Simulation summary

- monoclinic CuCa2OI6 (C2/m), no spin: r2SCAN+rVV10 atomic volume 33.4 Å³/atom
- triclinic YBaTlSi3O9 (P-1): r2SCAN meta-GGA atomic volume 14.4 Å³/atom
- monoclinic In4Hg2O2SeS4Cl2 (Pm): r2SCAN+rVV10 atomic volume 23.4 Å³/atom
- hexagonal V2MgCN2 (P6_3/mmc): GGA-PBEsol atomic volume 9.0 Å³/atom
- hexagonal CaSe (P6_3/mmc): r2SCAN meta-GGA atomic volume 26.5 Å³/atom
- monoclinic SrC3Br (P2_1/m): r2SCAN meta-GGA atomic volume 15.8 Å³/atom
- monoclinic BiSb3SiTe3 (C2/m): r2SCAN+rVV10 atomic volume 33.5 Å³/atom
- Tl2PdSe2 (Cmc21): vdW-DF3-opt2 atomic volume 26.7 Å³/atom
- orthorhombic In2GeTe3 (Immm): r2SCAN+rVV10 atomic volume 28.6 Å³/atom
- β-PtO2 (Pnnm): r2SCAN meta-GGA atomic volume 10.7 Å³/atom
- In5Ge5Si5AsP4 (Pmn21): r2SCAN+rVV10 atomic volume 23.3 Å³/atom
- orthorhombic ZnMgS2 (Cmmm): HSE06 hybrid DFT atomic volume 22.4 Å³/atom